lead palladium chromium oxide (Pb₇PdCr₈O₃₂) [P1] by G0W0 with spin-orbit coupling -> calculated E_gap 3.1 eV
mercury zinc iridium telluride (Hg₂Zn₃₃IrTe₃₆) [Pmm2] by r2SCAN -> magnetic moment 0.0 μB per atom
sodium hafnium tin boride (NaHf₃SnB₅) [P3̄m1] by r2SCAN -> magnetic moment 0.0 μB per atom
LuW2Mo [P4/nmm] by r2SCAN -> bulk modulus B 140 GPa
strontium aluminum vanadium oxide (Sr₂AlVO₆) [Fm3̄m], ion: O, by: vacancy, directions: 3 by a search for hops corrected in HSE06 (with a learned potential, which alone relaxed some or all structures) (remark: here with no correction for the supercell's size) -> activation energy for oxygen migration in all three dimensions by the vacancy mechanism, calculated with HSE06 0.42 eV
nickel oxide (Ni₈O₇) [P3̄m1] by r2SCAN -> ρ_calc 6.98 g/cm3, energy above the lowest-energy combination of other phases 55 meV/atom, cohesive energy (E_coh) 4.84 eV per atom, total density of states (TDOS) at E_F 0.06 per eV per atom
rubidium yttrium sulfide (RbYS₂) [R3̄m] by r2SCAN -> magnetic moment 0.0 μB per atom
Al₈Ga₈MnCdMg₆O₃₂ [P1] by PBE0 -> calculated E_gap 3.6 eV